Calculated properties

r2SCAN predicts that an isolated Fe impurity in Nb-Re compound NbRe in Cmmm has a Fe solution energy E_sol of 0.54 eV, an enthalpy of solution of Fe at saturation of 0.54 eV and a volume change per Fe solute atom of -1.7 Å3.
r2SCAN predicts that an isolated Fe impurity in Zr4AlC3 (zirconium aluminum carbide) in P63/mmc has a Fe solution energy E_sol of 1.49 eV, an enthalpy of solution of Fe at saturation of 1.57 eV and a volume change per Fe solute atom of -1.7 Å3.
r2SCAN predicts that a dilute Fe solute in ZrTiN2 in R-3m has a Fe solution energy E_sol of 0.38 eV, an enthalpy of solution of Fe at saturation of 0.38 eV and a volume change per Fe solute atom of -4.0 Å3.
PBEsol predicts that an isolated Fe impurity in ruthenium monoboride in P-6m2 has a Fe solution energy E_sol of 0.19 eV, an enthalpy of solution of Fe at saturation of 0.67 eV and a volume change per Fe solute atom of -3.4 Å3.
PBEsol gives an isolated Fe impurity in pentaniobium trisilicide in I4/mcm a Fe solution energy E_sol of 0.21 eV, an enthalpy of solution of Fe at saturation of 0.53 eV and a volume change per Fe solute atom of -7.4 Å3.
r2SCAN gives an isolated Fe impurity in Ta-Ru compound TaRu7 in P-6m2 a Fe solution energy E_sol of 0.23 eV, an enthalpy of solution of Fe at saturation of 0.41 eV and a volume change per Fe solute atom of -5.5 Å3.
r2SCAN gives a dilute Fe solute in Ta2Nb3C4 in C2/m a Fe solution energy E_sol of 1.68 eV, an enthalpy of solution of Fe at saturation of 1.68 eV and a volume change per Fe solute atom of -1.9 Å3.
r2SCAN predicts that an isolated Fe impurity in Zr6Ga2C (zirconium gallium carbide) in P21/c has a Fe solution energy E_sol of 0.16 eV, an enthalpy of solution of Fe at saturation of 0.46 eV and a volume change per Fe solute atom of -3.3 Å3.
r2SCAN predicts that an isolated Fe impurity in Hf2MoC3 (hafnium molybdenum carbide) in P-3m1 has a Fe solution energy E_sol of 1.73 eV, an enthalpy of solution of Fe at saturation of 1.73 eV and a volume change per Fe solute atom of 12.8 Å3.